{"formula": "Nb3SiC", "sg": "Cmcm", "case": "(130) surface, ending in Si over Nb", "xc": "r2SCAN meta-GGA", "surface energy [J/m^2]": 1.95}
{"formula": "orthorhombic NpI3(010) surface", "sg": "Cmcm", "case": "I termination above 2 I", "xc": "r²SCAN+rVV10", "surface energy [J/m^2]": 0.13}
{"formula": "orthorhombic MnAsS(110) surface", "sg": "Pmn2_1", "case": "AsS termination above Mn", "xc": "r2SCAN meta-GGA", "surface energy [J/m^2]": 0.47}
{"formula": "monoclinic Ba4Si3Br2(100) surface", "sg": "P2_1/c", "case": "Br termination above Br and Ba", "xc": "r²SCAN+rVV10", "surface energy [J/m^2]": 0.34}